Computed values

amorphous In-Ga-Zn oxide (In:Ga:Zn = 2:3:1), In atom (bonded to 5 O; 3.35 Å from the defect) at an O vacancy (charge 0; the missing O was bonded to 1 In, 1 Ga and 1 Zn; nearest metals Ga at 1.4 Å, Zn at 2.0 Å, In at 2.0 Å, In at 3.3 Å and Zn at 3.4 Å)
functional: r2SCAN
remark: not checked against measurements; a learned potential made the glass; with the core hole its sign may differ
initial-state ΔBE(In 1s) vs. the In mean in the defect-free film: -0.06 eV
initial-state In 1s core-level binding energy shift relative to the same atom in the defect-free structure: 0.02 eV

underdense amorphous InGaZnO4 of density 5.53 g/cm³, In atom (bonded to 6 O; 3.18 Å from the defect) at interstitial H (charge -1; as H on metal; nearest metals Zn at 1.6 Å, Zn at 1.7 Å, In at 3.2 Å, In at 3.4 Å and Zn at 3.4 Å)
functional: r2SCAN
remark: not checked against measurements; a learned potential made the glass; usually not the lowest form at this charge; without the cell's charged background, about 0.2 eV higher per unit of positive charge; with the core hole its sign may differ
initial-state ΔBE(In 1s) vs. the In mean in the defect-free film: 0.20 eV
initial-state In 1s core-level binding energy shift relative to the same atom in the defect-free structure: 0.29 eV

amorphous phase of In-Ga-Zn-O with 4:2:3 cation stoichiometry, In atom (bonded to 5 O; 2.58 Å from the defect) at interstitial H (charge +1; as a hydroxyl; nearest metals In at 2.6 Å, In at 2.6 Å, In at 2.7 Å, Ga at 2.8 Å and In at 3.0 Å)
functional: r2SCAN
remark: not checked against measurements; a learned potential made the glass; without the cell's charged background, about 0.2 eV higher per unit of positive charge; with the core hole its sign may differ
initial-state ΔBE(In 1s) vs. the In mean in the defect-free film: 0.31 eV
initial-state In 1s core-level binding energy shift relative to the same atom in the defect-free structure: 0.40 eV

amorphous In-Ga oxide (In:Ga = 3:1), In atom (bonded to 6 O; 3.09 Å from the defect) at interstitial H (charge -1; as a hydroxyl; nearest metals In at 2.4 Å, In at 2.5 Å, In at 2.6 Å, Ga at 2.9 Å and In at 2.9 Å)
functional: r2SCAN
remark: not checked against measurements; a learned potential made the glass; it may ionize in a larger cell; metals trap two of the electrons, and in HSE06 such forms are almost never as stable as charge +1; without the cell's charged background, about 0.2 eV higher per unit of positive charge; with the core hole its sign may differ
initial-state ΔBE(In 1s) vs. the In mean in the defect-free film: 0.16 eV
initial-state In 1s core-level binding energy shift relative to the same atom in the defect-free structure: 0.02 eV